Calculated properties

cubic nickel monoaluminide (Pm-3m, No. 221), S at a vacancy trap on the Ni sublattice by PBEsol on rescaled r²SCAN geometries (remark: not checked against measurements) -> log10 of the vacancy-to-host-atom ratio at which half of the sulfur is trapped at 100 °C -36.1, log10 of the vacancy-to-host-atom ratio at which half of the sulfur is trapped at 400 °C -20.1, log10 of the vacancy-to-host-atom ratio at which half of the sulfur is trapped at 800 °C -12.6
orthorhombic titanium disilicide (Fddd, No. 70), S at a vacancy trap on the Ti sublattice by r²SCAN (remark: not checked against measurements) -> log10 of the vacancy-to-host-atom ratio at which half of the sulfur is trapped at 100 °C -30.6, log10 of the vacancy-to-host-atom ratio at which half of the sulfur is trapped at 400 °C -17.4, log10 of the vacancy-to-host-atom ratio at which half of the sulfur is trapped at 800 °C -11.2
orthorhombic nickel monosilicide (Pnma, No. 62), S at a vacancy trap on the Si sublattice by RPBE on rescaled r²SCAN geometries (remark: not checked against measurements) -> log10 of the vacancy-to-host-atom ratio at which half of the sulfur is trapped at 100 °C -49.9, log10 of the vacancy-to-host-atom ratio at which half of the sulfur is trapped at 400 °C -27.8, log10 of the vacancy-to-host-atom ratio at which half of the sulfur is trapped at 800 °C -17.6
cubic AlIr (Pm-3m, No. 221), S at a vacancy trap on the Al sublattice by PBEsol on rescaled r²SCAN geometries (remark: not checked against measurements; the real crystal is probably full of vacancies, unlike this ideal one; the small cell strains the interstitial, raising its energy) -> log10 of the vacancy-to-host-atom ratio at which half of the sulfur is trapped at 100 °C -49.5, log10 of the vacancy-to-host-atom ratio at which half of the sulfur is trapped at 400 °C -28.0, log10 of the vacancy-to-host-atom ratio at which half of the sulfur is trapped at 800 °C -18.0
Ir (Fm-3m), S trapped at a vacancy by PBEsol on rescaled r²SCAN geometries (remark: not checked against measurements; the small cell strains the interstitial, raising its energy) -> log10 of the vacancy-to-host-atom ratio at which half of the sulfur is trapped at 100 °C -64.2, log10 of the vacancy-to-host-atom ratio at which half of the sulfur is trapped at 400 °C -36.3, log10 of the vacancy-to-host-atom ratio at which half of the sulfur is trapped at 800 °C -23.4
cubic ruthenium monosilicide (Pm-3m, No. 221), S at a vacancy trap on the Si sublattice by RPBE on rescaled r²SCAN geometries (remark: not checked against measurements; the small cell strains the interstitial, raising its energy) -> log10 of the vacancy-to-host-atom ratio at which half of the sulfur is trapped at 100 °C -57.3, log10 of the vacancy-to-host-atom ratio at which half of the sulfur is trapped at 400 °C -31.8, log10 of the vacancy-to-host-atom ratio at which half of the sulfur is trapped at 800 °C -19.9
TiAl (P4/mmm), S trapped at a vacancy of Ti by RPBE on rescaled r²SCAN geometries (remark: not checked against measurements; run without spin, though r2SCAN would give the crystal moments) -> log10 of the vacancy-to-host-atom ratio at which half of the sulfur is trapped at 100 °C -28.8, log10 of the vacancy-to-host-atom ratio at which half of the sulfur is trapped at 400 °C -16.5, log10 of the vacancy-to-host-atom ratio at which half of the sulfur is trapped at 800 °C -10.8